Calculations on V_O near the SiO2/relaxed Si0.5Ge0.5(001) interface (0.1 Å into the Si0.5Ge0.5 from interface 1, total charge 0, reaction: Si-Si + H2 → Si-H + H-Si) with HISS (remark: one path at one site in one model; the reactants have a lower arrangement; not checked against measurements) yield an Ea (forward) of 1.66 eV and a reaction energy (negative = exothermic) of -0.35 eV.
With HISS, we obtain for Si dangling bond back-bonded to two Si and one O near the HfO2/Si(001) interface (0.4 Å into the Si from interface 1, the upper (001) face of Si against HfO2, total charge 0, reaction: Si• + HCl → Si-Cl + H) (remark: one path at one site in one model; the released atom ends up bonded, not free; an end point may not be fully relaxed; more than one step, with one saddle converged; the path dips below its start; not checked against measurements) an Ea (forward) of 0.18 eV.
With HISS, we obtain for an N vacancy near the interface of Al2O3 on GaN(0001) (3.5 Å into the GaN from interface 2, the N face, (000-1), of GaN against Al2O3, total charge +2, reaction: H in the N vacancy → the vacancy + H on a nearby anion) (remark: one path at one site in one model; not checked against measurements) an Ea (forward) of 2.73 eV, a reverse activation energy of 1.51 eV and a reaction energy (negative = exothermic) of 1.22 eV.
Calculations on a dangling bond on an N atom bonded to two Si, near Si3N4/polar-Al0.25Ga0.75N interfaces (4.8 Å into the amorphous Si3N4 from interface 2, the N face, (000-1), of Al0.25Ga0.75N against Si3N4, total charge 0, reaction: N-H + H′2 → N-H′ + HH′) with HSE06 hybrid DFT (remark: one path at one site in one model; more than one step, with one saddle converged; HSE06 and r2SCAN have different tops; not checked against measurements) yield an Ea (forward) of 0.98 eV and a reverse activation energy of 0.98 eV.
With HISS, we obtain for Ge dangling bond back-bonded to two Ge and one O near the GeO2/Ge(001) interface (0.9 Å into the Ge from interface 1, total charge 0, reaction: Ge• + HF → Ge-F + H) (remark: one path at one site in one model; a route with other bond changes is lower; the path isn't fully converged; more than one step, with one saddle converged; not checked against measurements) an Ea (forward) of 1.79 eV.
With r2SCAN+rVV10, we obtain for a onefold-coordinated O atom bonded to a single Si near the interface of amorphous SiO2 on monolayer MoS2 (2.4 Å into the amorphous SiO2 from interface 2, total charge 0, reaction: O-H → bare O + H on a nearby anion) (remark: one path at one site in one model; not checked against measurements) an Ea (forward) of 2.43 eV, a reverse activation energy of 0.29 eV and a reaction energy (negative = exothermic) of 2.14 eV.
With HISS, we obtain for near-interfacial V_O in an amorphous La2O3/SiO2 bilayer, both layers amorphous (1.5 Å into the amorphous La2O3 from interface 2, total charge +1, reaction: H in the O vacancy → the vacancy + H on a nearby anion) (remark: one path at one site in one model; a lower spin state wasn't relaxed; not checked against measurements) an Ea (forward) of 2.77 eV, a reverse activation energy of 0.73 eV and a reaction energy (negative = exothermic) of 2.04 eV.
With HISS, we obtain for a regular Si-Si bond near the interface of Si4O5N2 on Si(001) (1.0 Å into the Si from interface 1, total charge 0, reaction: Si-Si + H2S → Si-SH + H-Si) (remark: one path at one site in one model; not checked against measurements) an Ea (forward) of 1.91 eV, a reverse activation energy of 1.21 eV and a reaction energy (negative = exothermic) of 0.70 eV.
Calculations on a Si dangling bond back-bonded to three O atoms near the SiO2/Si(001) interface (3.1 Å into the amorphous SiO2 from interface 1, total charge 0, reaction: Si• + HF → Si-F + H) with LC-ωPBE (remark: one path at one site in one model; not checked against measurements) yield an Ea (forward) of 0.93 eV.
Calculations on a dangling bond of N3≡Ga• type near the SiO2 interface with both polar faces of Al0.25Ga0.75N (0.6 Å into the Al0.25Ga0.75N from interface 1, the metal face, (0001), of Al0.25Ga0.75N against SiO2, total charge 0, reaction: among the atoms of Ga-H + H2O, a step that breaks Ga-H and O-H and forms Ga-O and H-H) with RPBE (remark: one path at one site in one model; a more direct path may be much lower; not checked against measurements) yield an Ea (forward) of 0.85 eV and a reverse activation energy of 0.10 eV.
Calculations on near-interface oxygen vacancy in a-HfO2/a-SiO2, structural model 2 (5.3 Å into the amorphous SiO2 from interface 1, total charge 0, reaction: Si-Si + a free H atom → Si• + H-Si, or a bridge of H) with LC-ωPBE (remark: one path at one site in one model; not checked against measurements) yield an Ea (forward) of 0.14 eV, a reverse activation energy of 1.84 eV and a reaction energy (negative = exothermic) of -1.71 eV.
With LC-ωPBE, we obtain for Ge_2Si≡Ge• near SiO2 on relaxed Si0.25Ge0.75(001) (0.5 Å into the Si0.25Ge0.75 from interface 2, total charge 0, reaction: Ge• + HF → Ge-F + H) (remark: one path at one site in one model; the released atom ends up bonded, not free; not checked against measurements) an Ea (forward) of 1.42 eV, a reverse activation energy of 1.72 eV and a reaction energy (negative = exothermic) of -0.30 eV.
Calculations on a regular Si-O bond near the interface of Al2O3 on 4H-SiC(0001) (0.0 Å into the amorphous Al2O3 from interface 1, the Si face, (0001), of 4H-SiC against Al2O3, total charge 0, reaction: Si-O + H2 → Si-H + H-O) with HISS (remark: one path at one site in one model; not checked against measurements) yield an Ea (forward) of 2.49 eV, a reverse activation energy of 1.35 eV and a reaction energy (negative = exothermic) of 1.14 eV.
With HISS, we obtain for an O vacancy near the interface of amorphous Al2O3 on β-Ga2O3(-201) (5.0 Å into the amorphous Al2O3 from interface 1, total charge +2, reaction: H in the O vacancy + H on a nearby anion → the vacancy + H2) (remark: one path at one site in one model; not checked against measurements) an Ea (forward) of 0.28 eV, a reverse activation energy of 1.20 eV and a reaction energy (negative = exothermic) of -0.92 eV.
Calculations on a normal near-interface Hf-O bond in the o-Hf0.5Zr0.5O2(100) on a-SiO2 system (0.2 Å into the orthorhombic Hf0.5Zr0.5O2 from interface 1, total charge 0, reaction: among the atoms of Hf-O + HF, a step that breaks Zr-O, Hf-O, Hf-O, Hf-O, Si-O and F-H and forms Zr-O, Hf-O, Hf-O, Si-F and O-H) with HSE06 hybrid DFT (remark: one path at one site in one model; a more direct path may be much lower; an end point may not be fully relaxed; not checked against measurements) yield an Ea (forward) of 1.50 eV.
With r2SCAN+rVV10, we obtain for an O vacancy near the interface of SiO2 on the polar faces of GaN (6.1 Å into the amorphous SiO2 from interface 1, the Ga face, (0001), of GaN against SiO2, total charge 0, reaction: Si-Si + a free H atom → Si• + H-Si, or a bridge of H) (remark: one path at one site in one model; the start was held apart, and is no minimum; a doubtful saddle; no saddle lies above both ends; not checked against measurements) an Ea (forward) of 0.00 eV.